Simulation summary

DD-r2SCAN gives the Va_O–Lu_Hf pair in monoclinic hafnium oxide (3-fold Hf-coordinated O site, mean distance 2.08 Å, total magnetic moment 1 μB for q = 0 and 0 μB for q = -1) (remark: such values missed their lab check) a Franck–Condon energy E_FC in final charge state 0, from the ground-state geometry of initial charge state -1 of 1.00 eV, a Huang–Rhys factor S for relaxation in charge state 0 from the geometry of charge state -1 of 31, an effective phonon energy ħΩ in charge state 0, along the 0/-1 configuration coordinate of 26 meV, a Franck–Condon energy E_FC in final charge state -1, from the ground-state geometry of initial charge state 0 of 0.95 eV, a Huang–Rhys factor S for relaxation in charge state -1 from the geometry of charge state 0 of 30 and an effective phonon energy ħΩ in charge state -1, along the 0/-1 configuration coordinate of 25 meV. transition-state theory on rev-vdW-DF2//r2SCAN+rVV10 predicts that the reaction O-Ni(iPr-amd)* + H2S → O-Ni(SH)* + HiPr-amd (co-reactant's ligand exchange; following O-H* + Ni(iPr-amd)2 → O-Ni(iPr-amd)* + HiPr-amd; the grafted Ni is bonded to one O and one OH of the surface; iPr-amd = N,N'-diisopropylacetamidinato) on hydroxylated α-cristobalite SiO2(101) with 4.9 single silanols per nm² (surface supercell of 1.63 nm²) (remark: r2SCAN+rVV10 missed its lab check on barriers; a lower path may exist; a spin crossing wasn't calculated; the products lie above the transition state; the reference surface isn't in its lowest form; the reference surface relaxed to a lower form) has a log10 of the rate constant in s⁻¹ from the adsorbed state at 300 °C of 5.2 and a log10 of the rate constant in s⁻¹ from the adsorbed state at 400 °C of 6.3.